| Crystal | Space group | Method | Result |
|---|---|---|---|
| intermetallic BaSr₂Au₄ | I4̄2d | r2SCAN | mean Bader basin volume (Ba) 27.7 Å³; mean Bader basin volume (Sr) 19.0 Å³; mean Bader basin volume (Au) 35.5 Å³ |
| BaSnVF6 | P1 | r²SCAN+U | electrons per atom (filled shells, Ba 5p) 5.9; band centre from the valence band top (filled shells, Ba 5p) -13.46 eV; electrons per atom (filled shells, Sn 5s) 1.7; band centre from the valence band top (filled shells, Sn 5s) -5.69 eV; electrons per atom (filled shells, Sn 5p) 0.8; band centre from the valence band top (filled shells, Sn 5p) -6.09 eV |
| silver nickel selenide AgNiSe₂ | P6₃/mmc | HSE06 | computed band gap 0.00 eV |
| lanthanum palladium silver antimonide La₂PdAgSb₄ | P4̄m2 | r²SCAN+rVV10 | states at the Fermi level per eV per atom of its element (La 5d) 0.44; states at the Fermi level per eV per atom of its element (La 4f) 0.12; states at the Fermi level per eV per atom of its element (Pd 4d) 0.48; states at the Fermi level per eV per atom of its element (Ag 4d) 0.088; states at the Fermi level per eV per atom of its element (Sb 5s) 0.025; states at the Fermi level per eV per atom of its element (Sb 5p) 0.50 |